{"compound": "Zn3Se2Te", "space_group": "I-4m2, No. 119", "system": "+2% uniaxial strain along [100]", "method": "r2SCAN", "me* [m_e]": 0.12}
{"compound": "ordered Sr0.5Ca0.5B2C2", "space_group": "P4/nbm, No. 125", "method": "MVS", "me* [m_e]": 0.73}
{"compound": "Li2AgF3", "space_group": "P-3m1, No. 164", "system": "at 3 GPa", "method": "PBEsol", "me* [m_e]": 1.07}
{"compound": "CaPb2O5", "space_group": "C2/c, No. 15", "method": "vdW-DF-cx", "me* [m_e]": 0.22}